First-principles data

Crystal; Symmetry; Method; per-atom electron population of the occupied Ga(4s) states; Occupied Ga 4s band center relative to the Fermi level [eV]; per-atom electron population of the occupied Ga(4p) states; Occupied Ga 4p band center relative to the Fermi level [eV]
Ta2NbFe8Ga; P3m1; DFT (r2SCAN); 1.2; -7.38; 2.7; -3.80